According to PBEsol + dilute-defect thermodynamics, Ru2Si in Pnma (0.2 at.% excess Ru) (remark: the same calculation in r2SCAN missed its lab check on diffusion in compounds) has an effective activation energy of Ru vacancy diffusion along the c axis at 300 °C (formation + migration) of 4.00 eV, an effective activation energy of Si vacancy diffusion along the c axis at 300 °C (formation + migration) of 4.47 eV and an Ea,eff for Ru_i-mediated diffusion along [001] at 300 °C (formation + migration) of 4.48 eV.